Calculated properties

Cr3SeI4Cl3 (P3m1)
functional: r2SCAN+rVV10
bulk modulus: 20 GPa

Ga3SiCN3 (Pmn21)
functional: r²SCAN
bulk modulus: 205 GPa

chalcopyrite-ordered Ga2SbAs
functional: r2SCAN+rVV10
bulk modulus: 64 GPa

Sc2Co21B6 (Fm-3m)
functional: r²SCAN
bulk modulus: 197 GPa

La2NiO4 (Cmce)
functional: r2SCAN+U
bulk modulus: 141 GPa

Y2Ni2Ga7Ge (I4mm)
functional: r²SCAN
bulk modulus: 94 GPa

KInO2 (R-3m)
functional: r²SCAN
bulk modulus: 101 GPa

Ti3WC4 (I4/mmm)
functional: r²SCAN
bulk modulus: 301 GPa

Ho3Ga5O12 garnet
functional: r²SCAN
bulk modulus: 181 GPa

Co2P5O16 (P2/c)
functional: r2SCAN+U
bulk modulus: 51 GPa

LuMnSn2 (C2/m)
functional: r²SCAN
bulk modulus: 57 GPa

Ca3SiBr2 (C2/m)
functional: r²SCAN
bulk modulus: 28 GPa

orthorhombic Ca3Mn2O7 (Cmc21)
functional: r2SCAN+U
bulk modulus: 165 GPa

NiPdGe2 (P21/m)
functional: r²SCAN
bulk modulus: 144 GPa

quadruple perovskite LaMn3Cr4O12
functional: r2SCAN+U
bulk modulus: 218 GPa

NiZnAl4 (I41/amd)
functional: r²SCAN
bulk modulus: 102 GPa